First-principles data

Compound, Case, Theory, Remark, Result
"CuGaSe2(101)/MgGeP2(101) junction, fit 2", -, r2SCAN+rVV10 with dielectric-dependent hybrid r2SCAN band edges, this method missed its lab check, band offset VBM(CuGaSe2) − VBM(MgGeP2) 0.09 eV; band offset CBM(CuGaSe2) − CBM(MgGeP2) -0.86 eV
AuPb2/ZnO(000-1) stack, -, r2SCAN with HSE06 band edges, this method failed its lab check, n-type Schottky barrier 0.44 eV; p-type Schottky barrier 2.06 eV
Ga_Ge at the TiGe2(010)/Ge(001) interface, 1.24 × 10¹⁴ atoms per square centimeter, r2SCAN, the contact is strongly strained; an idealized interface; this method failed its lab check, energy of segregation from the germanium interior to the interface -0.39 eV; segregation energy E_seg from the TiGe2 interior -0.16 eV; partitioning energy (bulk TiGe2 minus bulk Ge) -0.22 eV
Hf2Te(001) on top of Sb2Te3(0001), -, r2SCAN+rVV10, this method failed a lab check: work of separation, work of separation per unit area 0.63 J/m2
amorphous-SiO2/mostly crystalline HfO2 interface with an oxide layer of W and Nb in a 75:25 ratio, -, r2SCAN, a learned potential made the glass, ΔVt -0.154 V; increase in stack thickness 4.147 angstrom; formation energy per cation from the crystalline oxide 0.109 eV
N_Si at the WSi2(110)/Si(001) interface, 1.12 × 10¹⁴ atoms per square centimeter, HSE06, another sort of site lies lower; an idealized interface; the same calculation in r2SCAN failed its lab check, segregation energy E_seg from the WSi2 interior -3.43 eV
interface between Ag(111) and B-type pentoxide-structured Ta2O5(100), -, r2SCAN+rVV10 with HSE06 band edges, -, n-type Schottky barrier 0.47 eV
tetragonal HfO2(001) with a Cr5B3(001) overlayer, -, r2SCAN+rVV10 with HSE06 band edges, this method failed a lab check: a barrier's change between two metals on one substrate, n-type Schottky barrier 1.83 eV; p-type Schottky barrier 4.47 eV